First-principles data

Q: What does DFT-r2SCAN give for MnCoRh2 intermetallic (P4/mmm, tetragonal)?
A: The rigidity modulus is 91.3 GPa, the tensile modulus is 236 GPa, the Poisson's ratio ν is 0.29, the mass per unit volume is 9.77 g cm⁻³, the B is 192 GPa and the universal elastic anisotropy (AU) is 0.48.

Q: What does r2SCAN+U give for iron titanium oxide (Fe2Ti2O7) (C2/m, monoclinic)?
A: The rigidity modulus is 51.1 GPa, the tensile modulus is 138 GPa, the Poisson's ratio ν is 0.35, the mass per unit volume is 3.92 g cm⁻³, the B is 151 GPa and the universal elastic anisotropy (AU) is 0.58.

Q: What does DFT-r2SCAN give for HfZrO4 (I41md)?
A: The rigidity modulus is 67.0 GPa, the tensile modulus is 180 GPa, the Poisson's ratio ν is 0.35, the mass per unit volume is 8.25 g cm⁻³, the B is 187 GPa and the universal elastic anisotropy (AU) is 5.7.

Task: estimate the DFT-r2SCAN result for Zr2Cu3Al intermetallic (P63/mmc, hexagonal).
Answer: rigidity modulus 67.0 GPa, tensile modulus 171 GPa, Poisson's ratio ν 0.28, mass per unit volume 7.06 g cm⁻³, B 128 GPa and universal elastic anisotropy (AU) 0.04

Q: What does r2SCAN+rVV10 give for CH3CoNa3O7P2 (P21/m, monoclinic)?
A: The rigidity modulus is 23.9 GPa, the tensile modulus is 61.5 GPa, the Poisson's ratio ν is 0.29, the mass per unit volume is 2.74 g cm⁻³, the B is 44.9 GPa and the universal elastic anisotropy (AU) is 0.71.

Q: What does DFT-r2SCAN give for magnesium palladium arsenide (Mg4Pd3As) (R-3m, rhombohedral)?
A: The rigidity modulus is 19.5 GPa, the tensile modulus is 54.4 GPa, the Poisson's ratio ν is 0.39, the mass per unit volume is 6.16 g cm⁻³, the B is 83.4 GPa and the universal elastic anisotropy (AU) is 10.

Task: estimate the DFT-r2SCAN result for CoZnSn intermetallic (Cmcm, orthorhombic).
Answer: rigidity modulus 65.9 GPa, tensile modulus 165 GPa, Poisson's ratio ν 0.25, mass per unit volume 8.79 g cm⁻³, B 110 GPa and universal elastic anisotropy (AU) 0.50

Task: estimate the DFT-r2SCAN result for scandium titanium arsenide (Sc5TiAs6) (C2/m, monoclinic).
Answer: rigidity modulus 64.3 GPa, tensile modulus 158 GPa, Poisson's ratio ν 0.23, mass per unit volume 5.03 g cm⁻³, B 97.1 GPa and universal elastic anisotropy (AU) 0.43

Task: estimate the DFT-r2SCAN result for strontium calcium aluminum germanide (SrCa2Al2Ge2) (Immm, orthorhombic).
Answer: rigidity modulus 38.4 GPa, tensile modulus 91.4 GPa, Poisson's ratio ν 0.19, mass per unit volume 3.36 g cm⁻³, B 48.5 GPa and universal elastic anisotropy (AU) 0.16

Q: What does r2SCAN+rVV10 give for AgSn4Se8 (R-3m)?
A: The rigidity modulus is 24.1 GPa, the tensile modulus is 60.2 GPa, the Poisson's ratio ν is 0.25, the mass per unit volume is 5.98 g cm⁻³, the B is 36.8 GPa and the universal elastic anisotropy (AU) is 0.70.

Q: What does DFT-r2SCAN give for AlVO4 (Cmcm)?
A: The rigidity modulus is 75.7 GPa, the tensile modulus is 188 GPa, the Poisson's ratio ν is 0.24, the mass per unit volume is 3.65 g cm⁻³, the B is 117 GPa and the universal elastic anisotropy (AU) is 0.36.

Measurements on Zr2Cu3 (amorphous) find a Young's modulus of 74.5 GPa (293 K).
Q: What does DFT-r2SCAN give for Zr2Cu3 (P4/nmm)?
A: The rigidity modulus is 49.0 GPa, the tensile modulus is 131 GPa, the Poisson's ratio ν is 0.33, the mass per unit volume is 7.69 g cm⁻³, the B is 129 GPa and the universal elastic anisotropy (AU) is 0.59.

Q: What does DFT-r2SCAN give for ZrP2S6 (P42/m, tetragonal)?
A: The rigidity modulus is 14.6 GPa, the tensile modulus is 36.8 GPa, the Poisson's ratio ν is 0.26, the mass per unit volume is 2.60 g cm⁻³, the B is 22.9 GPa and the universal elastic anisotropy (AU) is 2.2.

Q: What does DFT-r2SCAN give for calcium zinc arsenide (Ca2ZnAs2) (Ibam, orthorhombic)?
A: The rigidity modulus is 28.2 GPa, the tensile modulus is 72.5 GPa, the Poisson's ratio ν is 0.28, the mass per unit volume is 4.14 g cm⁻³, the B is 55.8 GPa and the universal elastic anisotropy (AU) is 0.66.

Task: estimate the r2SCAN+rVV10 result for C24H24MnN6O4 (P-1, triclinic).
Answer: rigidity modulus 7.6 GPa, tensile modulus 20.2 GPa, Poisson's ratio ν 0.33, mass per unit volume 1.64 g cm⁻³, B 15.0 GPa and universal elastic anisotropy (AU) 5.5

Q: What does DFT-r2SCAN give for Hf4GeC2S (P-6m2, hexagonal)?
A: The rigidity modulus is 118 GPa, the tensile modulus is 287 GPa, the Poisson's ratio ν is 0.22, the mass per unit volume is 11.4 g cm⁻³, the B is 171 GPa and the universal elastic anisotropy (AU) is 0.07.

Task: estimate the DFT-r2SCAN result for Y6Pd5Au intermetallic (Immm, orthorhombic).
Answer: rigidity modulus 33.0 GPa, tensile modulus 88.9 GPa, Poisson's ratio ν 0.35, mass per unit volume 8.06 g cm⁻³, B 96.6 GPa and universal elastic anisotropy (AU) 0.03

Task: estimate the DFT-r2SCAN result for hafnium iron germanide (Hf2FeGe2) (C2/m, monoclinic).
Answer: rigidity modulus 80.2 GPa, tensile modulus 203 GPa, Poisson's ratio ν 0.27, mass per unit volume 11.1 g cm⁻³, B 146 GPa and universal elastic anisotropy (AU) 0.49

Task: estimate the DFT-r2SCAN result for Y2MgAg intermetallic (P4/mmm, tetragonal).
Answer: rigidity modulus 31.5 GPa, tensile modulus 79.5 GPa, Poisson's ratio ν 0.26, mass per unit volume 5.06 g cm⁻³, B 55.5 GPa and universal elastic anisotropy (AU) 0.72